Compound & System & Theory & Remark & Transition-state energy relative to the gas-phase reactant [eV] \\
\hline
HCOOH* → CHOH* + O* on Ir(111) at a MeCp precoverage of 1.9 nm⁻² & 1.61 nm² cell & RPBE//rev-vdW-DF2 & any barrier to entering the layer is left out & 1.22 \\
reaction Ru(hfac)2(CO)2* → Ru(CF3C(O)CC(CF3)O)(hfac)(CO)2* + H* on Ru(0001) precovered with 3.8 CO per nm² & 1.59 nm² cell, hfac: hexafluoroacetylacetonate & rev-vdW-DF2 & this method missed its lab check on clean surfaces' barriers; the barrier may be too high, as the path starts above the reactants' lowest state; any barrier to entering the layer is left out & -1.85 \\
reaction MoCp2Cl2* → Mo(cyclo[CCHCHCHCH])CpCl2* + H* on Mo(110) precovered with 3.4 C2H5 per nm² & 1.75 nm² cell & optB88-vdW//rev-vdW-DF2 & the same calculation in rev-vdW-DF2 missed its lab check on clean surfaces' barriers; any barrier to entering the layer is left out; further bonds break past the saddle & -2.38 \\
reaction Rh(EtCp)(cod)* → Rh(cyclo[C(CHCH3)CHCHCHCH])(cod)* + H* on Rh(111) precovered with 7.6 O per nm² & 1.57 nm² cell, cod: 1,5-cyclooctadiene & r2SCAN+rVV10//rev-vdW-DF2 & the same calculation in rev-vdW-DF2 missed its lab check on clean surfaces' barriers; the layer has a lower arrangement that the search missed; the layer rearranges into a higher form than its reference, and a lower one may exist; the search may have missed a lower arrangement of the layer; any barrier to entering the layer is left out; the slab's lower magnetic state isn't used & -1.15 \\